First-principles data

compound & symmetry & case & functional & calculated band gap [eV] \\
\hline
Sb$_{2}$Se$_{2}$Te & R$\bar{3}$m, No. 166 & +2% uniaxial strain along [0001] & vdW-DF-cx & 0.6 \\